We ran r2SCAN+rVV10 on the etch step (*O)Si(OH)3 + H2O(g) → *OH + Si(OH)4(g) (H2O breaking the last Si-O back bond; once the site has reacted with 1 H2O) on OH-terminated a-SiO2, 4.1 OH/nm² (initial d(Si–O) = 1.61, 1.62, 1.63, 1.64 Å at one Si site, 1.45 nm² supercell) (remark: one patch of a glass that a learned potential made; one site of one small amorphous model; the surface is metastable, as it has a lower form) and found that its length of the newly formed O-H bond in the product is 0.97 Å.